Calculated properties

clean (110) surface of tantalum, surface Ta atom (bonded to 10 Ta, and to 2 Cl of the adsorbate; 0.2 Å above the adsorbate-free surface's top heavy atom; one of 2 alike) beside the adsorbed product of the step TiCl3* → TiCl2* + Cl* (earlier: TiCl4 dissociates at its bond to Cl), adsorbed at an areal density of 0.81/nm²; PBEsol ΔSCF on r²SCAN+rVV10 geometries (remark: its lab check passed, but had no case like this; may be in another magnetic state; the product may have lower forms); Ta 4f7/2 BE (vs. E_F, one-point calibration to experiment) 22.33 eV; E_B(Ta 4f7/2) − E_B(substrate Ta 4f7/2) 0.77 eV
bare θ-TaN(0001), ending in Ta, surface Ta atom (bonded to 3 N, and to Cl and Mo of the adsorbate; 0.1 Å above the adsorbate-free surface's top heavy atom) beside reacted MoCl5 (split into Cl2Mo (on Ta) and 3 × Cl (on Ta)), coverage 1.12 per nm²; r²SCAN ΔSCF on r²SCAN+rVV10 geometries (remark: its lab check passed, but had no case like this; the surface is metastable, as it has a lower form; its calibration, in a metal, may not carry over; other products may be lower); Ta 4f7/2 BE (vs. E_F, one-point calibration to experiment) 22.86 eV